Compound & System & Theory & Remark & Site spin magnetisation (Voronoi-cell integration) [electrons] \\
\hline
m-hafnium(IV) oxide & interstitial Rh atom, charge 0, spin 1/2, about C1 symmetry, nucleus: Hf with 7 O at 2.13 to 2.26 Å and 1 Rh at 2.46 Å, 2.46 Å from the atom with the most spin & DD-PBE0 on HSE06 geometries & this charge is never the stable one & -0.021 \\